When In$_2$N$_2$W (Pmm2) is calculated with DFT-r2SCAN, the formation enthalpy is -0.2 eV atom⁻¹.
When ScAlNb2Te6 (Cm) is calculated with r2SCAN+rVV10, the formation enthalpy is -0.7 eV atom⁻¹.
We ran r2SCAN+rVV10 on CMg (P4/mmm) and found that its formation enthalpy is 0.2 eV atom⁻¹.
When O$_7$Rh$_2$W (P2$_1$) is calculated with r2SCAN+rVV10, the formation enthalpy is -1.5 eV atom⁻¹.
When CuCoAuSe3 (P4/nmm) is calculated with r2SCAN+rVV10, the formation enthalpy is 0.0 eV atom⁻¹.
We ran r2SCAN+rVV10 on Pd$_5$Te$_3$ (C2) and found that its formation enthalpy is -0.4 eV atom⁻¹.
When F$_7$IrTe (P2/c) is calculated with r2SCAN+rVV10, the formation enthalpy is -1.8 eV atom⁻¹.
As measured, Cl2Co (R-3m) has a formation enthalpy of -326 kJ/mol, or -1.13 eV/atom (298 K). We ran r2SCAN+U+rVV10 on Cl$_2$Co (I$\bar{4}$2d) and found that its formation enthalpy is -1.0 eV atom⁻¹.
We ran DFT-r2SCAN on Al$_2$O$_5$Ta (P$\bar{1}$) and found that its formation enthalpy is -3.1 eV atom⁻¹.
We ran r2SCAN+U on MgPdV2O6 (P-1) and found that its formation enthalpy is -2.0 eV atom⁻¹.
When MoPtTe$_4$ (P2$_1$/m) is calculated with r2SCAN+rVV10, the formation enthalpy is -0.3 eV atom⁻¹.
We ran DFT-r2SCAN on TiGe2N4 (P-3m1) and found that its formation enthalpy is -0.6 eV atom⁻¹.
We ran DFT-r2SCAN on Nb$_5$O$_6$ (C2/m) and found that its formation enthalpy is -2.3 eV atom⁻¹.
We ran DFT-r2SCAN on BaCs$_2$O$_8$Te$_2$ (Cm) and found that its formation enthalpy is -1.7 eV atom⁻¹.
We ran DFT-r2SCAN on AgAsAu$_2$S$_4$ (I$\bar{4}$2m) and found that its formation enthalpy is 0.0 eV atom⁻¹.
We ran DFT-r2SCAN on Co$_2$N$_3$NbSr (P4/nmm) and found that its formation enthalpy is -0.5 eV atom⁻¹.